## low-density a-InGaZnO4 model with ρ = 4.75 g·cm⁻³, O atom (neighbours Ga at 1.84 Å (which has 4 O), Ga at 1.90 Å (4 O), In at 2.11 Å (4 O); 2.3 Å from the defect) at an O vacancy (charge +2; the missing O was bonded to 1 In and 2 Ga; nearest metals In at 2.5 Å, Ga at 2.6 Å, Ga at 2.8 Å, Zn at 3.3 Å and Zn at 3.3 Å)
HSE06 ΔSCF on r2SCAN geometries results
remark: not checked against measurements; a learned potential made the glass; without the cell's charged background, about 0.2 eV higher per unit of positive charge
O 1s BE shift vs. mean O BE of the defect-free film: 0.82 eV

## epitaxial Nb strained to the in-plane lattice of Pd(110)
r2SCAN+rVV10 results
equi-biaxial in-plane strain referenced to volume-matched fcc (110) (positive = tensile): -6.3 %

## bare Ru(0001) slab, reaction [C4H7O]* + Hf(OtBu)4 → OtBu* + [C4H7O]Hf(OtBu)3* (Hf(OtBu)4 = tetrakis(tert-butoxo)hafnium) at a full inhibitor layer of butanal (bound by butanal → C4H7O* + ½ H2; 3.8 per nm²), less one molecule per cell,, A = 1.57 nm² per cell
r2SCAN+rVV10 results
d_short(Hf-O) of the reacting pairs at the TS: 2.10 angstrom
transition-state Hf-O distance of the reacting pairs, longer of the two: 2.88 angstrom
d_short(O-Ru) of the reacting pairs at the TS: 2.52 angstrom
transition-state O-Ru distance of the reacting pairs, longer of the two: 3.55 angstrom

## reaction Rh(cod)(Cp)* → Rh(cod)* + (Cp)* on Rh(111) precovered with 5.1 H per nm², 1.57 nm² cell, cod: 1,5-cyclooctadiene
harmonic transition-state theory on optB88-vdW//rev-vdW-DF2 results
remark: the same calculation in rev-vdW-DF2 missed its lab check on clean surfaces' barriers; the path may rise further; any barrier to entering the layer is left out; only an estimate, as no saddle converged; may be too fast, as any rise to the separated fragments isn't counted
log10 of the unblocked reaction probability per gas-surface encounter at 300 °C (no blocking by the layer): 0.0

## α-cristobalite SiO2(101) surface with 4.9 Si-CH3 groups per nm², O atom (in CO2; bonded to C) of reacted CO2 (turned into C2H3O2 (with CH3 from the slab, on Si)), surface coverage 0.61 nm⁻²
PBEsol ΔSCF on r2SCAN+rVV10 geometries results
remark: its lab check passed, but had no case like this; other products may be lower
O 1s XPS peak position on a binding-energy scale zeroed at the adsorbate-free surface's vacuum level and calibrated with one measured line: 537.02 eV
O 1s core-level shift with respect to the substrate line: 0.22 eV

## surface reaction CH2OH_ads → CHOH_ads + H_ads on single-crystal Mo(110)
harmonic transition-state theory on rev-vdW-DF2 results
remark: this method missed its lab check on barriers
log10(kf/s⁻¹) at 200 °C: 7.4
log10(kf/s⁻¹) at 300 °C: 8.4
log10(kf/s⁻¹) at 400 °C: 9.1
base-10 logarithm of the per-site reverse rate constant in s⁻¹ at 300 °C and unit coverages: 5.6

## bare Si(100) slab with p(2×2) dimer buckling, C atom (in C3H9Si; bonded to 3 H and Si; one of 3 alike) of the adsorbed product of the step SiMe3(NMe2) → SiMe3* + NMe2*, surface coverage 0.85 nm⁻²
r2SCAN ΔSCF on r2SCAN+rVV10 geometries results
remark: not checked against measurements; the product may have lower forms
ΔEB(C 1s) relative to C bound to one Si and 3 H in gaseous (CH3)3SiN(CH3)2: -0.46 eV
ΔBE_initial(C 1s) vs. C bonded to 3 H and Si in SiMe3(NMe2)(g): 1.08 eV
final-state contribution to the C 1s core-level shift relative to C bonded to 3 H and Si in gas-phase SiMe3(NMe2): -1.54 eV

## monoclinic HfO2, substitutional W impurity at the Hf site, charge -2, spin 1, about C1 symmetry, nucleus: O with 2 Hf at 2.00 to 2.09 Å and 1 W at 2.03 Å, 2.03 Å from the atom with the most spin
r2SCAN on HSE06 geometries results
remark: this charge is never the stable one; in a test radical the isotropic part was over 25% off the all-electron value
a_iso(¹⁷O): -1.67 MHz
A_dip(¹⁷O) (A∥ = A_iso + 2A_dip): 2.12 MHz

## reaction C2H4* → 2 CH2* on Si-terminated C49-TiSi2(021) (axes a < c < b)
rev-vdW-DF2 results
C–C distance at the transition state (breaking bond): 2.15 angstrom
absolute value of the transition-state imaginary frequency, frozen slab: 266 cm^-1
net Bader charge on the adsorbate in the activated complex: -1.69 e
ZPE difference between transition state and initial state: -0.10 eV

## rearranged NH2/NH-terminated amorphous Si3N4 after adsorption of 1.7 HCl/nm², surface area of 1.16 nm² per cell
r2SCAN+rVV10 results
remark: a rebuilt layer, which a real surface needn't reach; one patch of a glass that a learned potential made
VBM of the upper half of the slab vs. vacuum: -5.67 eV
E_LUMO − E_vac for the upper half of the slab: -1.20 eV

## amorphous mixed oxide of indium, gallium and zinc in the atomic proportions 3:1:2, O atom (bonded to 1 In and 3 Zn at 1.97 to 2.17 Å), sample 5, generated by quenching, no defect introduced
LAK on r2SCAN geometries results
remark: such values missed their lab check; a learned potential made the glass
electric quadrupole coupling constant C_Q of the O-17 nucleus: 1.57 MHz